Computed values

AgCuB₂S₂Se₂ [C2], +1.6% equibiaxial strain in (010), other strain components zero by GGA-PBEsol => static permittivity 11.0
SnCa₂GeSe₄ [P2/m], (001)-plane biaxial strain: -1.5% by GGA-PBEsol (remark: doubtful) => static permittivity 46.9
CsRbSn2O3 [R-3m], at 4.5 GPa by r²SCAN (remark: doubtful) => static permittivity 8.5
Zn₅MgS₃Se₃ [P3m1], (0001)-plane biaxial strain: +2.4% by GGA-PBEsol => static permittivity 9.6
Ag₂BeSiTe₄ [I4̄] by GGA-PBEsol (remark: doubtful) => static permittivity 12.4
SrBa₃Na₄As₄ [P4̄3m] by r²SCAN => static permittivity 10.2
Zn₄Be₂S₂TeSe₃ [C2] by GGA-PBEsol => static permittivity 9.8
MgZnGeS4 [I-4], +2.4% uniaxial strain along [110] by GGA-PBEsol => static permittivity 8.8
NaAg3Cl3Br [P4/mmm] by GGA-PBEsol => static permittivity 13.7
AgY₂NaSe₄ [P2/m], under an applied pressure of 4 GPa by r²SCAN => static permittivity 15.5
K2InBiCl6 [R3], +2.25% shear strain between [11-20] and [0001] by GGA-PBEsol => static permittivity 15.1
NaAuI2 [P63/mmc] by r²SCAN => static permittivity 4.6
LiCuSc2Te4 [I-42m] by LDA (remark: doubtful) => static permittivity 10.3
KLaGe2O6 [Imm2] by GGA-PBEsol (remark: doubtful) => static permittivity 31.0
Ca₄H₆BrCl [C2/m], (010)-plane biaxial strain: +0.75% by r²SCAN => static permittivity 13.7
ZnSrBaTeO₆ [F4̄3m] by LDA+U (remark: doubtful) => static permittivity 24.2
Na2K3Br5 [C2/m], on the lattice of Na2Tl3Br5 by GGA-PBEsol => static permittivity 6.6
MoNaLiO₄ [I4̄] by r²SCAN => static permittivity 4.6
Mg₂C [Fm3̄m], (110)-plane biaxial strain: +2.25% by r²SCAN => static permittivity 16.5
NbAg₃S₂TeSe [Cm], (001)-plane biaxial strain: -1% by r²SCAN => static permittivity 5.9
Ga₃AlIn₂P₆ [P1] by GGA-PBEsol => static permittivity 12.9
BiBaO₂Br [I4mm] by GGA-PBEsol => static permittivity 19.7
tetragonal NbYO₄ [I4₁/a] by r²SCAN => static permittivity 18.6
RuSr₂H₆ [Fm3̄m], (001)-plane biaxial strain: +3% by r²SCAN => static permittivity 10.7
CuRb₂Cs₃Sb₂ [R3̄m], +1.5% [0001]/[112̄0] shear strain by r²SCAN => static permittivity 12.7
SrClBr [R3̄m], +1% equibiaxial strain in (112̄0), other strain components zero by GGA-PBEsol => static permittivity 8.6
GaNbO4 [C2/m], +1.5% biaxial strain in the (001) plane by GGA-PBEsol => static permittivity 18.5
zinc blende ZnO by r2SCAN+D3(BJ) (remark: doubtful) => static permittivity 9.1 [experimental value: ZnO (wurtzite, P63mc): static permittivity = 9]
GaCuC₄P₄ [P4̄3m] by GGA-PBEsol => static permittivity 4.3
BiInK₂I₄Br₂ [P1] by GGA-PBEsol (remark: doubtful) => static permittivity 17.3
NiPtTi₂Ge₂ [R3m], under uniaxial strain of -1% in the [0001] direction by r²SCAN => static permittivity 24.9
Zn2AlBiO6 [R3] by GGA-PBEsol (remark: doubtful) => static permittivity 16.9